First-principles data

compound, symmetry, case, functional, vibrational energy ħω of F in the fixed host (lowest of three modes) [meV], vibrational energy ħω of F in the fixed host (middle of three modes) [meV], vibrational energy ħω of F in the fixed host (highest of three modes) [meV]
hexagonal MoP, "P-6m2, hexagonal", "F interstitial, F at its preferred site, with 3 Mo and 6 P in its coordination shell", DFT-r2SCAN, 36, 65, 65
cubic ZrC, "Fm-3m, cubic", "F interstitial, other low-energy position, F in place of a host C pushed off-site, F neighbors Zr ×6 and C ×1, F offset 0.21 Å from the nearest regular C lattice site", DFT-r2SCAN, 30, 31, 40